Computed values

| crystal | space group | theory | remark | result | expt. |
|---|---|---|---|---|---|
| HgCdSe2 | P3m1 | PBEsol | - | second-order elastic constant C44 11.93 GPa; Poisson's ratio from the Hill-averaged bulk and shear moduli 0.375; longitudinal sound velocity v_l (polycrystalline) 3.206 km/s; transverse sound velocity v_t of the polycrystalline aggregate 1.435 km/s; Debye temperature from elastic wave velocities 157.5 K | - |
| Pt3V | Pm-3m | r²SCAN+rVV10 | - | magnetic moment per atom 0.3 Bohr magnetons per atom | saturation moment per atom 0.0253 μB (Cu3Au type, atomically ordered) |
| Bi2CrKO7 | C2 | PBEsol | - | volume per atom 18 Å^3/atom | - |
| ordered Hf0.5Zr0.5N | C2 | LDA | doubtful: it includes the strain energy of another functional's geometry | heat of formation -2.2 eV/atom | - |